Calculated properties

At the r2SCAN level, orthorhombic Ni₅AlIn₂ (#65) shows a volume of 13.1 Å³ per atom.
According to HSE06, the (100) surface of SiGe (Fmmm) (13.7 Å film, hydrogen-capped) has a distance between the film's outermost nuclei other than H of 11.78 Å and a shortest distance between two atoms other than H of 2.340 Å.
At the r2SCAN level, tetragonal HfNbAu (#129) shows a formation energy of -0.40 eV per atom.
According to r2SCAN+D3(BJ), neutral interstitial carbon (Cᵢ) in tetragonal Y₅AgCu₂ (#140) (32-atom cell) has a density of states within about 0.4 eV of the Fermi level of 1.004 states/eV per atom.